| compound | system | theory | remark | zinc-67 quadrupolar coupling C_Q [MHz] |
|---|---|---|---|---|
| a-InGaZnO4 obtained at a quenching rate of 270 K ps⁻¹ | Zn atom (bonded to 5 O; 2.52 Å from the defect) at interstitial H (charge +1; as a hydroxyl; nearest metals Ga at 2.3 Å, Zn at 2.5 Å, Zn at 2.7 Å, In at 2.8 Å and In at 3.5 Å) | HSE06 on r2SCAN geometries | such values missed their lab check; a learned potential made the glass; includes a lasting rearrangement of the glass | 24.0 |